NiAs-type ScTe (112̄0) surface, film thickness 18.2 Å by HSE06 -> calculated E_g 0.00 eV
orthorhombic Ag₆Au₂Rh in Immm by r²SCAN -> N(E) within ~0.4 eV of E_F 0.413 states/eV per atom, energy of mixing ΔE_mix (reference states: RhAu₈ and RhAg₈, both in space group I4/mmm) -42.60 meV/atom
cubic Ra₂Sn in Fm3̄m by r2SCAN+SOC -> cell volume per atom 53.8 Å3/atom
monoclinic BaInPd in C2/m by r2SCAN+rVV10 -> N(E) within ~0.2 eV of E_F 0.613 states/eV per atom
tetragonal Al₂CuNi₃ in P4/mmm by r²SCAN -> single-crystal elastic constant C33 203.5 GPa, single-crystal elastic constant C44 132.2 GPa, Poisson's ratio (Voigt–Reuss–Hill average) 0.369
Al4PAsSb2 in P3m1, (11-20) surface, 10.3 Å film by LDA (remark: doubtful: it includes the strain energy of another functional's geometry) -> E_surf 0.62 J/m²
orthorhombic CoPt₃ (110) surface in Pmmm, film thickness 4.4 Å by MEAM (force field) -> E_surf 1.75 J/m²
tetragonal Co₄Sc₅Sn (110) surface in P4/mmm, film thickness 8.7 Å by HSE06 -> N(E) within ~0.2 eV of E_F 0.355 states/eV per atom, spin polarisation in the vicinity of the Fermi level 3.51 %
W2MoAl8 in C2/m by r²SCAN -> unit-cell edge length a 9.129 angstrom, b lattice parameter 3.653 angstrom, unit-cell parameter c 10.02 angstrom
rhombohedral Pd₃S₂ (101̄1) surface in R32, film thickness 8.7 Å by TM (remark: doubtful: it includes the strain energy of another functional's geometry) -> E_surf 0.72 J/m²
Ba4N2F in R-3m, O substituting for N, 1 in 8 by HSE06 -> N(E) within ~0.4 eV of E_F 0.251 states/eV per atom
tetragonal CuMgP (001) surface in P4/nmm, film thickness 6.1 Å by LDA -> electron affinity (EA) 3.35 eV